{"compound": "wurtzite GaN", "system": "complex of a nitrogen vacancy and iron on the gallium site, charge 0, spin 2, about Cs symmetry, nucleus: Ga with 4 N at 1.91 to 1.96 Å, 3.21 Å from the atom with the most spin, mean of 2 alike", "method": "HSE06", "remark": "the isotropic part lacks core polarization", "Fermi contact term for ⁶⁹Ga [MHz]": 4.66, "⁶⁹Ga anisotropic hyperfine parameter b (A∥ = a + 2b) [MHz]": 0.70}
{"compound": "monoclinic Ga2O3", "system": "carbon on the oxygen site, charge +1, spin 1/2, on the O site with 3 Ga at a mean 1.87 Å, about Cs symmetry, nucleus: Ga with 5 O at 1.90 to 2.07 Å, 2.99 Å from the atom with the most spin", "method": "DD-PBE0 on HSE06 geometries", "remark": "this charge is never the stable one; the isotropic part lacks core polarization", "Fermi contact term for ⁶⁹Ga [MHz]": 30.5, "⁶⁹Ga anisotropic hyperfine parameter b (A∥ = a + 2b) [MHz]": 1.95}